{"formula": "Al(CH3)2 adsorbed on the Al-terminated Al3Ti(110) surface pre-covered by 10.0 Cl nm⁻²", "case": "1.4 nm² surface supercell", "xc": "rev-vdW-DF2", "remark": "the surface itself rearranges; the layer rearranges into a lower form than its reference; an adsorbed state may be short-lived; may include a further rebuilding of the surface", "d_Al–C of the adsorbed species [Å]": 1.95, "d_C–H of the adsorbed species [Å]": 1.10}